Calculated properties

We ran rVV10 on Hf2Sn2S7Se (No. 156) and found that its minimum optical phonon frequency ω_min at the Γ point (imaginary modes negative) is 16.53 cm-1. We ran PET-MAD-S 1.6 (machine-learned potential) on Li2MgSnS4 (No. 82) and found that its minimum optical phonon frequency ω_min at the Γ point (imaginary modes negative) is 116.7 cm-1. When Ag6Si (No. 123) is calculated with PBEsol, the minimum optical phonon frequency ω_min at the Γ point (imaginary modes negative) is 82.03 cm-1. We ran r²SCAN+D3(BJ) on C22H4F8O2 (No. 2) (at 2 GPa) and found that its minimum optical phonon frequency ω_min at the Γ point (imaginary modes negative) is 46.19 cm-1.